Calculated properties

(110) RbKNaSb surface [F$\bar{4}$3m, no. 216], 14.4 Å thick; hybrid DFT (HSE06); mean distance to the closest neighbouring atom 3.367 Å; extent of the slab's atomic coordinates along the surface normal 16.30 Å; minimum atomic pair distance r$_{min}$ 3.144 Å
U2PN2 [P-3m1], (11-20) surface, 5.6 Å film; DFT-PBEsol; mean distance to the closest neighbouring atom 2.272 Å; extent of the slab's atomic coordinates along the surface normal 3.716 Å; minimum atomic pair distance r$_{min}$ 2.129 Å
(100) Sr$_{2}$TaO$_{4}$ surface [I4/mmm, no. 139], 8.0 Å thick; DFT (r2SCAN); mean distance to the closest neighbouring atom 2.117 Å; extent of the slab's atomic coordinates along the surface normal 6.319 Å; minimum atomic pair distance r$_{min}$ 1.929 Å
Y2ZnAl [Fm-3m], (110) surface, 12.6 Å film; DFT (r2SCAN); mean distance to the closest neighbouring atom 3.071 Å; extent of the slab's atomic coordinates along the surface normal 10.25 Å; minimum atomic pair distance r$_{min}$ 3.004 Å
MnFeAl2, (110) film, about 8 Å thick, with Co for the outermost Fe; DFT-PBEsol; mean distance to the closest neighbouring atom 2.459 Å; thickness excluding van der Waals radii 6.531 Å; distance from a substituted site to the nearest host atom in the film 2.408 Å
(010) In$_{6}$Ga$_{2}$Bi surface [C2/m, no. 12], 7.0 Å thick; DFT-PBEsol; mean distance to the closest neighbouring atom 3.043 Å; extent of the slab's atomic coordinates along the surface normal 4.979 Å; minimum atomic pair distance r$_{min}$ 2.888 Å
(010) Ti$_{3}$C$_{2}$N surface [Immm, no. 71], 4.3 Å thick; DFT (r2SCAN); mean distance to the closest neighbouring atom 2.066 Å; extent of the slab's atomic coordinates along the surface normal 2.193 Å; minimum atomic pair distance r$_{min}$ 2.040 Å
WMoCr [P4/nmm], (100) surface, 4.6 Å film; DFT (r2SCAN); mean distance to the closest neighbouring atom 2.473 Å; extent of the slab's atomic coordinates along the surface normal 2.919 Å; minimum atomic pair distance r$_{min}$ 2.298 Å
(10$\bar{1}$1) NiCu surface [R$\bar{3}$m, no. 166], 4.3 Å thick; DFT (r2SCAN); mean distance to the closest neighbouring atom 2.397 Å; extent of the slab's atomic coordinates along the surface normal 3.520 Å; minimum atomic pair distance r$_{min}$ 2.332 Å
(001) LaRuIn$_{4}$ surface [Pmma, no. 51], 14.8 Å thick; DFT (r2SCAN); mean distance to the closest neighbouring atom 2.830 Å; extent of the slab's atomic coordinates along the surface normal 12.78 Å; minimum atomic pair distance r$_{min}$ 2.615 Å
(010) RbSbF$_{3}$Br surface [P$\bar{1}$, no. 2], 13.6 Å thick; hybrid DFT (HSE06); mean distance to the closest neighbouring atom 2.278 Å; extent of the slab's atomic coordinates along the surface normal 12.04 Å; minimum atomic pair distance r$_{min}$ 1.925 Å
(010) K$_{2}$BF$_{6}$ surface [Cm, no. 8], 7.8 Å thick; DFT (r2SCAN); mean distance to the closest neighbouring atom 1.796 Å; extent of the slab's atomic coordinates along the surface normal 7.896 Å; minimum atomic pair distance r$_{min}$ 1.376 Å
Mg4PtCu [I422], (100) surface, 9.6 Å film; DFT (r2SCAN); mean distance to the closest neighbouring atom 2.638 Å; extent of the slab's atomic coordinates along the surface normal 8.375 Å; minimum atomic pair distance r$_{min}$ 2.610 Å
(100) MoIr$_{2}$Co surface [I4/mmm, no. 139], 5.7 Å thick; DFT (r2SCAN); mean distance to the closest neighbouring atom 2.619 Å; extent of the slab's atomic coordinates along the surface normal 3.800 Å; minimum atomic pair distance r$_{min}$ 2.588 Å
Mo2Cr [P-3m1], (0001) surface, 5.3 Å film; DFT (r2SCAN); mean distance to the closest neighbouring atom 2.416 Å; extent of the slab's atomic coordinates along the surface normal 3.839 Å; minimum atomic pair distance r$_{min}$ 2.215 Å
(110) Mg$_{4}$In$_{3}$Ga surface [P4/mmm, no. 123], 9.1 Å thick; DFT (r2SCAN); mean distance to the closest neighbouring atom 3.049 Å; extent of the slab's atomic coordinates along the surface normal 7.092 Å; minimum atomic pair distance r$_{min}$ 2.880 Å
Ta2Co3Au2 [R-3m], (0001) surface, 13.3 Å film; DFT (r2SCAN) (remark: doubtful); mean distance to the closest neighbouring atom 2.516 Å; extent of the slab's atomic coordinates along the surface normal 11.98 Å; minimum atomic pair distance r$_{min}$ 2.404 Å
(110) IrRhZnSi surface [F$\bar{4}$3m, no. 216], 4.2 Å thick; DFT (r2SCAN); mean distance to the closest neighbouring atom 2.462 Å; extent of the slab's atomic coordinates along the surface normal 2.737 Å; minimum atomic pair distance r$_{min}$ 2.405 Å
CoAsO4 [Imma], (110) surface, 6.0 Å film; hybrid DFT (HSE06); mean distance to the closest neighbouring atom 1.788 Å; extent of the slab's atomic coordinates along the surface normal 4.303 Å; minimum atomic pair distance r$_{min}$ 1.716 Å
BaSr$_{2}$In$_{3}$, slab model of the (101) surface, ~8 Å thick ({310} of the parent cubic lattice), outermost In replaced by Tl; DFT-PBEsol; mean distance to the closest neighbouring atom 3.374 Å; thickness excluding van der Waals radii 6.045 Å; distance from a substituted site to the nearest host atom in the film 3.166 Å
Nb2GaC MAX phase [P63/mmc], (11-20) surface, 4.7 Å film; DFT (r2SCAN); mean distance to the closest neighbouring atom 2.256 Å; extent of the slab's atomic coordinates along the surface normal 2.978 Å; minimum atomic pair distance r$_{min}$ 2.060 Å
Ta2WCo9, (0001) film, about 12 Å thick ({111} on the underlying cubic axes), with Ir for the outermost Co; DFT-PBEsol; mean distance to the closest neighbouring atom 2.498 Å; thickness excluding van der Waals radii 10.56 Å; distance from a substituted site to the nearest host atom in the film 2.529 Å
(100) orthorhombic bismuth iron oxide surface, 8.3 Å thick; hybrid DFT (HSE06) (remark: not the ground state); mean distance to the closest neighbouring atom 2.020 Å; extent of the slab's atomic coordinates along the surface normal 7.505 Å; minimum atomic pair distance r$_{min}$ 1.862 Å
K3Na3Bi2 [P3m1], (11-20) surface, 8.4 Å film; hybrid DFT (HSE06); mean distance to the closest neighbouring atom 3.322 Å; extent of the slab's atomic coordinates along the surface normal 8.549 Å; minimum atomic pair distance r$_{min}$ 3.076 Å